Computed values

Rh$_3$YSi$_2$ in Imma, at the r2SCAN equilibrium geometry, lattice constants ordered c < a < b; LAK; ⟨v$_F$⟩: 5.74 ×10⁵ m/s
Si(100)-(2×1), with one H on each dimer atom, band of the bend of SiH bonded to three Si (8 modes per cell) at the reacting site before the step Si-H* + RuCp2 → Si-Ru(C5H5)* + CpH, 1.2 nm² cell; r2SCAN+rVV10; intensity-weighted mean harmonic frequency: 617 cm^-1; harmonic frequency ω of the deuterated analog (D for H): 456 cm^-1
BHOH* fragmentation step giving BH* + OH* on an Mo(321) slab; RPBE//rev-vdW-DF2 (remark: not checked against measurements); reaction energy relative to isolated adsorbed species, without coadsorbate interactions: -0.66 eV
isolated neutral P–Zn atom pair, ΔE = E$_{pair}$ − ΣE_atom, lowest electronic state identified; scalar-relativistic PBE0 (remark: not checked against measurements); pair interaction energy at an interatomic distance of 0.2 Å: 8560.2 eV; pair interaction energy at an interatomic distance of 0.25 Å: 5355.7 eV; pair interaction energy at an interatomic distance of 0.3 Å: 3495.5 eV; pair interaction energy at an interatomic distance of 0.35 Å: 2349.3 eV; pair interaction energy at an interatomic distance of 0.4 Å: 1633.3 eV; pair interaction energy at an interatomic distance of 0.45 Å: 1176.9 eV
non-crystalline In–Ga–Zn oxide with [In]:[Ga]:[Zn] = 5:1:6, O atom (bonded to 2 In and 1 Zn; 1.93 Å from the defect) at interstitial H (charge -1; as a hydroxyl; nearest metals In at 2.6 Å, In at 2.7 Å, In at 2.7 Å, Zn at 2.8 Å and Ga at 2.9 Å); HSE06 on r2SCAN geometries (remark: such values missed their lab check; a learned potential made the glass; metals trap two of the electrons, and in HSE06 such forms are almost never as stable as charge +1; includes a lasting rearrangement of the glass); ¹⁷O QCC (C_Q): 3.88 MHz
Y_W defect in a free-standing 2H-WS$_2$ monolayer; DFT-HSE06 (remark: such values missed their lab check); (-/2-) thermodynamic transition level above the valence band edge: 2.09 eV; (-/2-) thermodynamic transition level below the conduction band edge: 0.27 eV; absolute (-1/-2) transition level (vacuum level = 0): -4.03 eV
OH-terminated amorphous HfO$_2$ (6.7 OH nm⁻²), reaction Hf(NMe2)4 → HfC8H24N4(H)* (in which the surface's O-H bond parts, with what it took from the surface in brackets; Hf(NMe2)4 = tetrakis(dimethylamido)hafnium) at a full inhibitor layer of (dimethylamino)trimethylsilane (bound by SiMe3(NMe2) + H* → SiC3H9* + C2H7N; 2.5 per nm²), 1.19 nm² slab cell, gas phase at 10 Pa; transition-state theory on optB88-vdW//r2SCAN+rVV10 (remark: not checked against measurements; a product has no bond to the surface, and might desorb; one patch of a glass that a learned potential made; the product can fall back, so it assumes a further step that takes 1 s; with estimated vibrations); log10 of the net turnover frequency in s⁻¹ at 150 °C, neglecting competing reactions: -10.0; log10 of the net turnover frequency in s⁻¹ at 250 °C, neglecting competing reactions: -12.1; log10 of the net turnover frequency in s⁻¹ at 350 °C, neglecting competing reactions: -13.5
t-ZrO$_2$:Gd (P42/nmc) with 6.25% Gd on the cation sublattice and 1.56% charge-compensating V_O on the O sublattice, epitaxially strained to the (111) plane of the polar phase at 0% biaxial strain, in its own lowest-energy orientation, single Zr$_{30}$Gd$_2$O$_{63}$ SQS; r2SCAN+rVV10; density ρ: 6.208 g/cm³; effective polar phonon wavenumber: 224 cm^-1
Mn substituting for Sc at the Σ5 (210)[001] symmetric tilt grain boundary in L12 Al3Sc, one solute atom per 1.12 nm²; RPBE (remark: not checked against measurements); E$_{seg}$,min (from a substitutional site in bulk Al$_3$Sc, negative if bound): -0.32 eV
a Si vacancy near the interface of Si4O5N2 on Si(001), 1.8 Å into the Si from interface 2, at a site bonded to 4 Si; DFT-HSE06 (remark: one site in one model; one charge is only metastable; includes a wider rearrangement of the stack; this method missed its lab check); thermodynamic transition level ε(+2/0) relative to the Si valence band maximum: -0.15 eV; energy from the +2/0 defect level up to the conduction band minimum of silicon: 1.28 eV; (+2/0) charge transition level above the a-Si$_4$O$_5$N$_2$ VBM: 2.05 eV; E$_{CBM}$(a-Si$_4$O$_5$N$_2$) − ε(+2/0): 3.95 eV
W$_{48}$Si$_{12}$N$_{40}$ in amorphous form, formed by rapid cooling of the melt; r2SCAN on PBEsol geometries (remark: a learned potential made the glass); electronic density of states at the Fermi energy: 0.37 states/(eV atom)
adsorbed W(C$_2$H$_4$) on W(110); r2SCAN+rVV10//rev-vdW-DF2 (remark: the same calculation in rev-vdW-DF2 missed its lab check); formation energy relative to W(s), CH$_4$(g) and H$_2$(g): 1.93 eV
adsorbed CH$_3$CN on Ir(111); optB88-vdW//rev-vdW-DF2 (remark: the same calculation in rev-vdW-DF2 missed its lab check); binding energy to the surface (negative if bound): -1.23 eV; energy of formation from CH$_4$(g), NH$_3$(g) and H$_2$(g): 2.07 eV
H_i in a-In-Ga-Zn-O (In:Ga:Zn = 2:1:1), Δμ = 0 relative to ½H$_2$, E$_F$ = CBM, sample 5 with 171 atoms; DD-PBE0 (remark: a learned potential made the glass; the activation energy is too high, to judge by measurements); formation energy of the most stable site plus percolation barrier for migration, charge +1: 0.59 eV
isolated neutral Ba–Pt atom pair, ΔE = E$_{pair}$ − ΣE_atom, lowest electronic state identified; scalar-relativistic r2SCAN (remark: not checked against measurements; lacks spin-orbit coupling, which matters here); pair interaction energy at an interatomic distance of 2 Å: -2.684 eV; pair interaction energy at an interatomic distance of 2.2 Å: -4.718 eV
gas-phase dissociation tBu-dad → (CH3)3CNCH + (CH3)3CNCH, parent molecule: 1,4-di-tert-butyl-1,4-diazabutadiene; PBE0-D3(BJ)//ωB97X-D3(BJ) (remark: not checked against measurements); D_0: 3.77 eV